Computed values

α-quartz SiO2 (P3221), (0001) surface, 5.5 Å film | PBE+D3 | ionization potential (IP) 8.23 eV [observed: SiO2 (amorphous): ionisation energy 9.4 eV]
Sc2AlGaO6 (R3) | r²SCAN (remark: doubtful: it includes the strain energy of another functional's geometry) | ΔE_mix vs. R3c ScAlO3 and R3c ScGaO3 3.878 meV atom⁻¹
TiTaGe2Si2 (F222) | MACE-MPA-0 (machine-learned potential) | G_VRH 117.9 GPa | Hill-averaged Young's modulus 287.2 GPa | Poisson's ratio (Voigt–Reuss–Hill average) 0.218 | polycrystalline longitudinal elastic wave velocity vl 6.464 km s⁻¹ | transverse elastic wave velocity in the polycrystal 3.883 km s⁻¹ | Debye temperature (elastic) 515.9 K
AuPt (P4/mmm), (110) face, d_slab = 9.9 Å | PBE | DOS within ~0.2 eV of EF 0.866 states/eV per atom
Bi3Te2Se (P3m1) | MACE-MPA-0+D3(BJ) (machine-learned potential) | G_VRH 17.96 GPa | Hill-averaged Young's modulus 47.16 GPa | elastic modulus C11 70.46 GPa | elastic modulus C12 26.65 GPa | elastic modulus C13 33.17 GPa | elastic modulus C33 53.11 GPa
SnCuO2 (P4mm), 2D form, 1-layer slab | LDA (remark: doubtful) | DOS within ~0.2 eV of EF 0.258 states/eV per atom
monoclinic CoGe, (100) face, d_slab = 16.9 Å | LDA | mean NN distance 2.326 Å | film thickness t from the outermost nuclear positions 15.60 Å | shortest interatomic distance 2.251 Å
TiCoSi (P-62m) | MACE-MPA-0 (machine-learned potential) | atomic volume 12.9 Å^3/atom
BiF3 (Pnma), (100) surface, 9.8 Å film | HSE06 | ionization potential (IP) 8.76 eV
cubic SnTe, (001) face, d_slab = 12.5 Å | PBEsol | mean NN distance 2.960 Å | film thickness t from the outermost nuclear positions 9.481 Å | shortest interatomic distance 2.944 Å
Au5CuSn6 (P-3m1) | PET-OMAD-S (machine-learned potential) | bulk modulus B0 85 GPa
MgPbSeTe (R3m), neutral selenium vacancy (V_Se), calculated in a cell of 28 atoms | r²SCAN (remark: doubtful: the result may have an error that comes from the set-up or the analysis) | average outward relaxation of the first-neighbor shell around the defect 0.384 Å
Li2PbGeS4 (I-42m), (100) face, d_slab = 9.7 Å | HSE06@PBE | theoretical smallest valence-to-conduction band gap at the same k-point 2.870 eV
TiTa4VC4 (C2/m), molybdenum substitutional on tantalum (Mo_Ta) (site 1 of 2), dopant: Mo, 12.5% | PBEsol | DOS within ~0.4 eV of EF 0.343 states/eV per atom
CaInAlO4 (R3m), (11-20) face, d_slab = 5.1 Å | PBE | conduction band minimum below the vacuum level 3.28 eV
monoclinic ZrO2 (P2_1/c), (001) face, d_slab = 5.3 Å | HSE06 (remark: doubtful: a label or description may not fit the structure that was computed) | conduction band minimum below the vacuum level 2.62 eV [observed: ZrO2 (phase not stated): electron affinity 2.5 eV]
ScCoTeSe (P3m1) | LDA | atomic volume 17.8 Å^3/atom
PbGe (F-43m), (110) face, d_slab = 4.6 Å | PBE | mean NN distance 2.764 Å | film thickness t from the outermost nuclear positions 2.939 Å | shortest interatomic distance 2.764 Å
Na2Si2Se5 (Cmcm), neutral silicon vacancy (V_Si) (site 1 of 2), pure-element reservoirs, 36-atom supercell | LAK (remark: doubtful: it includes the strain energy of another functional's geometry) | formation energy 2.94 eV
ordered AlTe0.25Se0.25S0.5 (P3m1), germanium substitutional on aluminum (Ge_Al) (site 1 of 4), 1-in-16 replacement | LDA (remark: doubtful) | total spin magnetic moment of the cell 0.000 μ_B | highest spin moment of any atom 0.000 μ_B
WSiC2 (P3m1) | r²SCAN | atomic volume 11.7 Å^3/atom
In2Ga5As7 (P1), neutral As vacancy (site 7 of 7), 28-atom cell, from the pure elements | PBE | formation energy 3.03 eV
MoAsF (R3m) | PBE+D3(BJ) | atomic volume 16.0 Å^3/atom
YInV2O8 (I-4), neutral vanadium vacancy (Vac_V) (site 1 of 2), calculated in a cell of 24 atoms | r²SCAN | average outward relaxation of the first-neighbor shell around the defect 0.209 Å | largest displacement magnitude among host-lattice atoms 0.288 Å
ordered WGe0.75Si1.25 (Amm2), neutral silicon-on-tungsten antisite (Si_W) (next to 2 Ge and 8 Si), calculated in a cell of 24 atoms | rev-vdW-DF2 | DOS within ~0.4 eV of EF 0.291 states/eV per atom
TiNiSi4 (R-3m), (11-20) face, d_slab = 9.1 Å | PET-OMat-S (machine-learned potential) | surface energy γ 1.42 J/m^2
HfZrSe3S3 (Pm), P substituting for S (site 3 of 3), 1 in 12 | PBE (remark: doubtful: the moment doesn't fit the electron count, so bands are partly filled on this k-mesh) | total spin magnetic moment of the cell 0.618 μ_B | highest spin moment of any atom 0.232 μ_B
TaV (Cmmm), (100) face, d_slab = 4.8 Å | PBE | surface energy γ 2.39 J/m^2
HfWN2 (P-6m2), (11-20) face, d_slab = 4.4 Å | PBEsol | work function Φ 3.70 eV
ordered W0.5Mo0.5Se2, phosphorus substitutional on selenium (P_Se) (next to 2 Mo and 1 W) in a sheet, 1-in-24 replacement | r²SCAN (remark: doubtful) | work function Φ 5.55 eV
GaN, (10-10) face, d_slab = 11.2 Å | LDA | theoretical smallest valence-to-conduction band gap at the same k-point 1.464 eV [observed: bulk GaN (P63mc): band gap 3.4 eV (bulk)]
CuPt-ordered In0.5Ga0.5P, (11-20) face, d_slab = 4.0 Å | PBEsol | ionization potential (IP) 5.51 eV